First-principles data

With HSE, we obtain for the boron interstitial in ZnO (in the lowest form on its migration path) (remark: not checked against measurements) a trace of the relaxation volume tensor for q = +3, E$_F$ at the VBM of 28.0 Å^3 and a relaxation volume in charge state +3 with the Fermi level at the conduction band minimum of 35.8 Å^3.